Computed values

1. Rh [Fm-3m], kink in the step along [011] on the (100) surface, unreconstructed, from the vicinal (11 -2 1) surface with kinks 8.0 Å apart and terraces 9.8 Å wide: PBEsol (remark: the same calculation in r2SCAN+rVV10 missed its lab check; not converged with the slab's thickness or the k-mesh) kink formation energy 228 meV, mean distance between thermal kinks (estimated at 25 °C for independent kinks) 950 nm, mean distance between thermal kinks (estimated at 200 °C for independent kinks) 36 nm, mean distance between thermal kinks (estimated at 400 °C for independent kinks) 7.0 nm
2. Co [Fm-3m], kink in the A step (close-packed, with a square microfacet) on the (111) surface, unreconstructed, from the vicinal (659) surface with kinks 8.6 Å apart and terraces 8.1 Å wide: PBEsol (remark: the same calculation in r2SCAN+rVV10 missed its lab check) kink formation energy 182 meV, mean distance between thermal kinks (estimated at 25 °C for independent kinks) 150 nm, mean distance between thermal kinks (estimated at 200 °C for independent kinks) 11 nm, mean distance between thermal kinks (estimated at 400 °C for independent kinks) 3.1 nm